Simulation summary

1. Mn2Co2NiIrAl2 (P-4m2): DFT-r2SCAN (remark: metallic, and in good metals electrons carry most of the heat) B/G 1.75, longitudinal elastic wave velocity (v<sub>l</sub>) 6.11 km/s, transverse sound velocity 3.48 km/s, Debye sound velocity v<sub>D</sub> 3.87 km/s, Debye temperature 499 K, minimum lattice thermal conductivity 1.4 W/(m·K)
2. tetragonal NbTl<sub>2</sub>FrS<sub>4</sub> (I-42m): r2SCAN+rVV10 volume per atom 31.4 Å3/atom